Calculated properties

We ran r2SCAN on HSE06 geometries on Si on Hf's site next to Y on Hf's site in monoclinic HfO2 (P21/c) (charge 0, spin 1/2, about C1 symmetry, nucleus: Hf with 7 O at 2.02 to 2.32 Å, 2.12 Å from the atom with the most spin) (remark: a lower, rearranged state exists; the isotropic part lacks core polarization) and found that its isotropic ¹⁷⁷Hf hyperfine coupling a is -11.3 MHz and its axial ¹⁷⁷Hf hyperfine coupling b (A∥ = a + 2b) is 0.62 MHz.